Computed values

- gallium(III) nitride, defect pair of sulfur incorporated on the nitrogen sublattice and lithium incorporated on the gallium sublattice, charge +1, spin 1, about Cs symmetry, nucleus: Ga with 4 N at 1.94 to 1.95 Å, 3.53 Å from the atom with the most spin, mean of 2 alike: r²SCAN on HSE06 geometries (remark: the isotropic part lacks core polarization; in a test radical the isotropic part was over 25% off the all-electron value) isotropic ⁶⁹Ga hyperfine coupling a -7.75 MHz, axial ⁶⁹Ga hyperfine coupling b (A∥ = a + 2b) 0.30 MHz
- β-gallia, defect pair of an oxygen self-interstitial and tin incorporated on the gallium sublattice, charge 0, spin 1/2, on the Ga site with 6 O at a mean 2.00 Å, about C1 symmetry, nucleus: Ga with 6 O at 1.93 to 2.10 Å, 2.77 Å from the atom with the most spin: PBEsol on HSE06 geometries (remark: this charge is never the stable one; the isotropic part lacks core polarization) isotropic ⁶⁹Ga hyperfine coupling a -17.4 MHz, axial ⁶⁹Ga hyperfine coupling b (A∥ = a + 2b) -0.32 MHz